{"compound": "bare, unpassivated (001) surface of the C54 polymorph of TiSi2", "system": "surface Ti atom (bonded to 8 Si, and to C of the adsorbate; 0.1 Å above the adsorbate-free surface's top heavy atom) beside intact adsorbed HfCp(NMe2)3, adsorbed at an areal density of 0.64/nm²", "method": "r2SCAN ΔSCF on r2SCAN+rVV10 geometries", "remark": "its lab check passed, but had no case like this; the thin slab distorts; the surface is metastable, as it has a lower form; partly dissociated, with a bond stretched by over 18%", "ΔBE(Ti 2p3/2) vs. the substrate peak [eV]": 0.62, "Ti 2p3/2 core-level shift excluding final-state screening, relative to the same line of the substrate [eV]": 0.96, "final-state component of the Ti 2p3/2 CLS (referenced to the substrate line) [eV]": -0.34}
{"compound": "bare (100) face of TiN", "system": "surface Ti atom (bonded to 5 N, and to C of the adsorbate; 0.1 Å above the adsorbate-free surface's top heavy atom) beside intact adsorbed butanal, adsorbed at an areal density of 0.86/nm²", "method": "PBEsol ΔSCF on r2SCAN+rVV10 geometries", "remark": "its lab check passed, but had no case like this", "ΔBE(Ti 2p3/2) vs. the substrate peak [eV]": 0.14}